DFT results

compound & symmetry & system & theory & result \\
\hline
AgAlSi2N4 & I-4 & - & DFT-PBE & calculated lowest direct band-gap energy E_dir 2.542 eV \\
Al4P3As & Amm2 & on the lattice of Ga4P3As & DFT-r2SCAN & calculated band gap 1.66 eV \\